La2FeBiO6 in R-3, No. 148 was studied in r2SCANh (remark: not the ground state), where its maximum spin magnetic moment on a single atom equals 4.032 μB. Within DFT (PBEsol), Fe3Co3Si2 in R3m, No. 160 (biaxially strained by -4.5% in the (0001) plane, cell otherwise fixed) is found to have a maximum spin magnetic moment on a single atom of 2.545 μB, a ΔE vs. the undeformed cell of 93.66 meV per atom and a mean biaxial stress (tension positive) of -33.57 GPa. Within DFT (PBE), zircon-type CeVO4 (ε_biax = -0.8% in the (100) plane) is found to have a maximum spin magnetic moment on a single atom of 0.758 μB, a ΔE vs. the undeformed cell of 1.870 meV per atom and a mean biaxial stress (tension positive) of -2.293 GPa. Ba3MgVO6 in C2/c was studied in DFT (r2SCAN), where its maximum spin magnetic moment on a single atom equals 0.960 μB. Within DFT (r2SCAN), CsKNi2F6 in P4/mmm is found to have a maximum spin magnetic moment on a single atom of 1.740 μB. IrCr2O6 in P4_2/mnm, No. 136 was studied in DFT (r2SCAN), where its maximum spin magnetic moment on a single atom equals 2.540 μB. Within DFT (r2SCAN), Na4VTeO6 in P-1, No. 2 is found to have a maximum spin magnetic moment on a single atom of 2.400 μB. LiSr2CoN2 in P42/mnm (spins ferromagnetic) was studied in DFT (LDA), where its maximum spin magnetic moment on a single atom equals 1.453 μB. Within DFT (r2SCAN), Mn2SeO4 in Fddd, No. 70 is found to have a maximum spin magnetic moment on a single atom of 4.510 μB. RbTiSSe in Pmm2, No. 25 was studied in hybrid DFT (HSE06), where its maximum spin magnetic moment on a single atom equals 0.804 μB. Within DFT (PBE), Y6Co2Sn in Immm, No. 71 is found to have a maximum spin magnetic moment on a single atom of 0.000 μB. VNbO4 in Cmmm, No. 65 (under 4 GPa pressure) was studied in DFT (PBE) (remark: doubtful), where its maximum spin magnetic moment on a single atom equals 1.565 μB. Within DFT (r2SCAN), Li2Fe2F7 in Imm2, No. 44 is found to have a maximum spin magnetic moment on a single atom of 4.160 μB. Within PBE+U, Cs2Co3ZrF12 in R-3m is found to have a maximum spin magnetic moment on a single atom of 2.790 μB. Within DFT (PBE), a free-standing 2D crystal of CoBr2 is found to have a maximum spin magnetic moment on a single atom of 2.393 μB. Li2Cu2TeO6 in C2/m was studied in DFT (PBEsol), where its maximum spin magnetic moment on a single atom equals 0.546 μB.